DFT results

trigonal Cs$_3$SbAsI$_9$ (P3m1) was studied in LAK (remark: doubtful: it includes the strain energy of another functional's geometry), where its energy of mixing from Cs3Sb2I9 and Cs3As2I9 in the P-3m1 structure equals -1.423 meV/atom.